Computed values

1. polar o-phase (Pca21) ZrO2 (101) film with 6 layers of metal ions and vacuum on both sides, bulk polarization along c, pristine surfaces: HSE06 on r2SCAN+rVV10 geometries (remark: not checked against measurements; includes the effect of the field from its faces' net charge; it may have no barrier to the lower form; only metastable) slab energy in excess of the bulk crystal divided by the total area of both surfaces 1.688 J m⁻², E_rel (reference: bulk monoclinic P21/c) 713.8 meV per cation